{"compound": "Cu6LaSr2", "space_group": "P6/mmm", "method": "DFT-r2SCAN", "magnitude of the La quadrupole coupling constant [MHz]": 41.0, "highest zero-field quadrupole resonance frequency of the La nuclei [MHz]": 8.78, "EFG tensor eigenvalue V_zz for Cu [×10²¹ V/m²]": 4.70, "copper electric field gradient (EFG) asymmetry parameter": 0.02, "magnitude of the Cu quadrupole coupling constant [MHz]": 25.0, "highest zero-field quadrupole resonance frequency of the Cu nuclei [MHz]": 12.5}
{"compound": "Cu2RbCs3F9", "space_group": "P-3m1", "method": "DFT-r2SCAN", "Cu–F nearest-neighbor distance [Å]": 1.91, "Rb–F nearest-neighbor distance [Å]": 2.64, "Cs–F nearest-neighbor distance [Å]": 3.00}
{"compound": "SnGa3Pt4Sr2", "space_group": "P-4m2", "system": "119Sn Mössbauer parameters", "method": "DFT-r2SCAN", "tin isomer shift referenced to SnO2 or CaSnO3 [mm/s]": 1.71, "quadrupolar splitting for Sn [mm/s]": 0.64, "EFG tensor eigenvalue V_zz for Sn [×10²¹ V/m²]": -7.73, "tin electric field gradient (EFG) asymmetry parameter": 0.00}
{"compound": "C10H12Cl4CoN2", "space_group": "P-1", "method": "r²SCAN+rVV10", "calculated bandgap energy [eV]": 1.85}
{"compound": "CdSO3", "space_group": "P21/c", "method": "DFT-HSE06", "calculated bandgap energy [eV]": 4.93}
{"compound": "Fe2VS4", "space_group": "Cm", "method": "DFT-HSE06", "calculated bandgap energy [eV]": 1.01}
{"compound": "Cu4MgSr2Si3", "space_group": "P-4m2", "method": "DFT-r2SCAN", "hyperbolic window width [eV]": 0.00, "average interband dielectric loss factor ε″ over the 800–2500 nm band": 26}
{"compound": "Y4LaS5", "space_group": "Immm", "method": "DFT-r2SCAN", "formation enthalpy [eV/atom]": -2.28}
{"compound": "TaTiB4", "space_group": "I-4m2", "method": "DFT-r2SCAN", "L*": 77, "CIE a*": 5, "colour coordinate b*": 9, "CIE 1976 a,b chroma": 10}
{"compound": "C6H16Cl2N2Pd", "space_group": "Cc", "method": "r²SCAN+rVV10", "mean Bader basin volume V_Bader of N [Å^3]": 8.0, "mean Bader basin volume V_Bader of H [Å^3]": 6.1, "mean Bader basin volume V_Bader of Pd [Å^3]": 20.3, "mean Bader basin volume V_Bader of C [Å^3]": 8.6, "mean Bader basin volume V_Bader of Cl [Å^3]": 30.9}
{"compound": "Fr2Se2", "space_group": "Immm", "method": "DFT-HSE06", "calculated direct gap E_g^dir [eV]": 2.28, "calculated fundamental gap including spin–orbit effects [eV]": 1.97, "calculated E_g^dir (with SOC) [eV]": 2.23}
{"compound": "C15H13ClN2O3", "space_group": "P-1", "method": "r²SCAN+rVV10", "C–Cl nearest-neighbor distance [Å]": 1.74}
{"compound": "Pd2Sr2Si", "space_group": "Fdd2", "method": "DFT-r2SCAN", "formation enthalpy [eV/atom]": -0.75}
{"compound": "dolomite-type SrSnB2O6", "method": "DFT-r2SCAN", "average QTAIM charge of Sr [e]": 1.70, "average QTAIM charge of Sn [e]": 2.67, "average QTAIM charge of B [e]": 2.42, "average QTAIM charge of O [e]": -1.53}
{"compound": "V4SrCs2O12", "space_group": "P4/mmm", "method": "DFT-r2SCAN", "Pugh ratio (K/G)": 2.13, "longitudinal speed of sound [km s⁻¹]": 4.94, "transverse speed of sound [km s⁻¹]": 2.65, "mean sound velocity v_m [km s⁻¹]": 2.96, "θ_D [K]": 333, "κ_min [W/m·K]": 0.81}
{"compound": "Rb3AsF7", "space_group": "P4/mbm", "method": "DFT-r2SCAN", "magnetic moment [μB per atom]": 0.00}